First-principles data

Sc6S5 (space group C2/m) / r²SCAN+rVV10 / elongation of the equilibrium shape 1 / flatness of the equilibrium shape 1.001 / share of the equilibrium shape on its main form of face 67 % / mean surface energy of the equilibrium shape 0.88 J/m² / formation energy of a 5 nm particle -1.813 eV per atom / sphericity of the equilibrium shape 0.81
BaLa2ZnO5 (space group I4/mcm) / r²SCAN / elongation of the equilibrium shape 1 / flatness of the equilibrium shape 1.046 / share of the equilibrium shape on its main form of face 29 % / mean surface energy of the equilibrium shape 1.00 J/m² / formation energy of a 5 nm particle -2.949 eV per atom / sphericity of the equilibrium shape 0.96
Sc4SeS3 (space group Cmmm) / r²SCAN+rVV10 / elongation of the equilibrium shape 1 / flatness of the equilibrium shape 1 / share of the equilibrium shape on its main form of face 67 % / mean surface energy of the equilibrium shape 0.79 J/m² / formation energy of a 5 nm particle -1.944 eV per atom / sphericity of the equilibrium shape 0.81
PbSn(BO3)2 (space group R-3) / r²SCAN / elongation of the equilibrium shape 1 / flatness of the equilibrium shape 1.75 / share of the equilibrium shape on its main form of face 38 % / mean surface energy of the equilibrium shape 0.67 J/m² / formation energy of a 5 nm particle -2.075 eV per atom / sphericity of the equilibrium shape 0.878
Sc11Rh4Al9 (space group Cmmm) / r²SCAN / elongation of the equilibrium shape 1 / flatness of the equilibrium shape 1.069 / share of the equilibrium shape on its main form of face 19 % / mean surface energy of the equilibrium shape 1.52 J/m² / formation energy of a 5 nm particle -0.486 eV per atom / sphericity of the equilibrium shape 0.96
Hf9W4Se (space group P63/mmc) / r²SCAN / elongation of the equilibrium shape 1.28 / flatness of the equilibrium shape 1 / share of the equilibrium shape on its main form of face 43 % / mean surface energy of the equilibrium shape 2.00 J/m² / formation energy of a 5 nm particle 0.057 eV per atom / sphericity of the equilibrium shape 0.95
Ba3GaO (space group Pm-3m) / r²SCAN / elongation of the equilibrium shape 1 / flatness of the equilibrium shape 1 / mean surface energy of the equilibrium shape 0.436 J/m² / formation energy of a 5 nm particle -1.184 eV per atom / sphericity of the equilibrium shape 0.97
DyIr2Si2 (space group P4/nmm) / r²SCAN / elongation of the equilibrium shape 1 / flatness of the equilibrium shape 1.015 / share of the equilibrium shape on its main form of face 39 % / mean surface energy of the equilibrium shape 1.83 J/m² / formation energy of a 5 nm particle -0.922 eV per atom / sphericity of the equilibrium shape 0.96
HfTi4N4 (space group I4/m) / r²SCAN / elongation of the equilibrium shape 1 / flatness of the equilibrium shape 1.02 / share of the equilibrium shape on its main form of face 66 % / mean surface energy of the equilibrium shape 1.605 J/m² / formation energy of a 5 nm particle -1.601 eV per atom / sphericity of the equilibrium shape 0.81
Sc3S4 (space group P63/m) / r²SCAN / elongation of the equilibrium shape 1.13 / flatness of the equilibrium shape 1 / share of the equilibrium shape on its main form of face 55 % / mean surface energy of the equilibrium shape 0.64 J/m² / formation energy of a 5 nm particle -2.011 eV per atom / sphericity of the equilibrium shape 0.93
cubic SrVO3 (space group Pm-3m) / r²SCAN / elongation of the equilibrium shape 1 / flatness of the equilibrium shape 1 / share of the equilibrium shape on its main form of face 100 % / mean surface energy of the equilibrium shape 1.02 J/m² / formation energy of a 5 nm particle -2.946 eV per atom / sphericity of the equilibrium shape 0.95
La2NiS (space group Cmcm) / r²SCAN+rVV10 / elongation of the equilibrium shape 1.07 / flatness of the equilibrium shape 1.19 / share of the equilibrium shape on its main form of face 49 % / mean surface energy of the equilibrium shape 0.908 J/m² / formation energy of a 5 nm particle -1.117 eV per atom / sphericity of the equilibrium shape 0.87